Computed values

With r2SCAN+rVV10, we obtain for AlMe3 adsorbed on Si(111), with one OH on each top Si atom (coverage 0.87 per nm², intact) (remark: an idealized termination; some Bader basins are ill defined) a net Bader charge of the adsorbate of 0.07 e.

Calculations on an O atom (bonded to 2 In and 1 Zn; 2.50 Å from the defect) at an O vacancy (charge 0; the missing O was bonded to 2 In, 1 Ga and 1 Zn; nearest metals Ga at 1.5 Å, Zn at 1.8 Å, In at 2.0 Å, In at 2.5 Å and Zn at 3.3 Å) in amorphous InGaZnO4 quenched at 3 K/ps with r2SCAN (remark: such values missed their lab check; a learned potential made the glass) yield a ¹⁷O C_Q of 5.85 MHz and an EFG asymmetry parameter η of 0.35.

With PBEsol, we obtain for Al0.67Sc0.33N (wurtzite), La content 2.08% of cation sites (fully relaxed, single Al31Sc16LaN48 SQS) (remark: not checked against measurements) a lattice parameter a of 3.285 angstrom and a c-axis lattice parameter of 4.994 angstrom.

With r2SCAN+rVV10, we obtain for a free-standing (111) film of 3 cation layers cut from polar orthorhombic (Pca21) HfO2 (polar axis c, with 4 H2O taken up on each face per 45 Å² cell) (remark: not checked against measurements) a bulk-referenced out-of-plane strain between cation planes 1 and 2 (labeled from the face with positive bound polarization charge) of 1.0 % and a bulk-referenced out-of-plane strain between cation planes 2 and 3 (labeled from the face with positive bound polarization charge) of 0.3 %.